First-principles data

amorphous Si3N4 surface with 4.3 NH2 nm⁻² and 4.3 NH nm⁻², (1-ethyl-1,4-cyclohexadiene)(ethylbenzene)ruthenium adsorbed on a full inhibitor layer of acetic acid (bound by AcOH + NH2* → C2H3O2* + NH3; 4.3 per nm²), less one molecule per cell,, 1.16 nm² cell, gas at 10 Pa by transition-state theory on r2SCAN+rVV10 (remark: not checked against measurements; crowded by its periodic images; one patch of a glass that a learned potential made; the slab has a lower form; with estimated vibrations) -> log10 of the equilibrium fractional coverage by the intact molecule, ignoring reactions (250 °C) -6.2
clean TiN(100) surface, MoO2Br2 adsorbed on a full inhibitor layer of acetylacetone (enol) (bound by Hacac → C5H7O2* + ½ H2; 3.4 per nm²), less one molecule per cell,, 1.78 nm² cell, gas at 10 Pa by transition-state theory on rev-vdW-DF2//r2SCAN+rVV10 (remark: not checked against measurements; the adsorbed precursor is ionized, so this holds only at about one per cell; with estimated vibrations) -> log10 of the equilibrium fractional coverage by the intact molecule, ignoring reactions (400 °C) -7.5
a-SiO2 slab with 4.1 surface OH per nm², tricarbonyl(1,3-cyclohexadiene)ruthenium adsorbed on a full inhibitor layer of acetic acid (bound by AcOH + OH* → C2H3O2* + H2O; 3.4 per nm²), 1.45 nm² cell, gas at 10 Pa by transition-state theory on rev-vdW-DF2//r2SCAN+rVV10 (remark: not checked against measurements; one patch of a glass that a learned potential made; the slab has a lower form; with estimated vibrations) -> log10 of the equilibrium fractional coverage by the intact molecule, ignoring reactions (250 °C) -8.9
a-Al2O3 slab with 7.2 surface OH per nm², tris(dimethylamino)(methyl)silane adsorbed, 1.11 nm² cell, gas at 10 Pa by transition-state theory on ωB97M-V//r2SCAN+rVV10 (remark: not checked against measurements; one patch of a glass that a learned potential made; the slab has a lower form) -> log10 of the equilibrium fractional coverage by the intact molecule, ignoring reactions (250 °C) -6.2